With r²SCAN, we obtain for the monoclinic In2Ge2O7(010) surface (terminated by In over 2 O, from the bulk band edges) an IP of 7.6 eV.
With HSE, we obtain for the triclinic BiAuCl6(101) surface [P-1] (terminated by Cl over Cl and 4 Cl, from the bulk band edges) an IP of 8.7 eV.
With HSE, we obtain for the orthorhombic Ca2MgSb2(010) surface [Cmc2_1] (terminated by Ca over Sb, from the bulk band edges) an IP of 3.6 eV.
With r²SCAN, we obtain for the M'-type DyTaO4(11-1) surface (terminated by O over 2 O, from the bulk band edges) (remark: 4f levels left out) an IP of 7.5 eV.
With r²SCAN, we obtain for the orthorhombic Rb2Pt(CN)4(101) surface [Imma] (terminated by N over C, from the bulk band edges) an IP of 6.3 eV.
With HSE, we obtain for the (0001) surface of BaAl(BO3)F2 [P-62c] (ending in F over Ba, from the bulk band edges) an IP of 7.3 eV.
With r²SCAN, we obtain for the tetragonal ordered Ga0.75Al0.25P(102) surface [I-42m] (terminated by Ga3AlP4 over Ga3AlP4, from the bulk band edges) an IP of 5.6 eV.
Calculations on the monoclinic C8H10BaN2O7(110) surface [C2/c] (terminated by H over BaHO, from the bulk band edges) with HSE yield an IP of 6.3 eV.
Calculations on the tetragonal Cs2CuF6(112) surface [I4/mmm] (terminated by 2 F over Cs2CuF2, from the bulk band edges) with r²SCAN yield an IP of 7.9 eV.
With HSE, we obtain for the triclinic La(H2PO2)3(101) surface [P-1] (terminated by H (out of H2O) over PO, H, H, H, HO (out of H2O) and PO, from the bulk band edges) an IP of 7.3 eV.
Calculations on the (100) surface of Ni2GeO4 [Fd-3m] (ending in half a plane of Ni2O4 over Ge, from the bulk band edges) with r²SCAN+U yield an IP of 7.5 eV.
Calculations on a (411) slab of Ga-1212 (Sr2YCu2GaO7) (terminated by O over O (out of Cu2O5) and Sr, from the bulk band edges) with r²SCAN yield an IP of 4.5 eV.
Calculations on the cubic Li4Al3Ge3O12Br(110) surface [P-43n] (terminated by half a layer of AlGe over 2 O, from the bulk band edges) with r²SCAN yield an IP of 7.3 eV.
With r²SCAN+U, we obtain for the triclinic Cu3Mn2F12·12H2O(101) surface [P-1] (terminated by FH2O over O, from the bulk band edges) an IP of 6.8 eV.
With r²SCAN, we obtain for the monoclinic SrGeO3(012) surface [P2_1/c] (terminated by O over 3 O, from the bulk band edges) an IP of 6.8 eV.
Calculations on the (110) surface of TlSnPS4 [Pna21] (ending in Tl over S, from the bulk band edges) with r²SCAN+rVV10 yield an IP of 5.1 eV.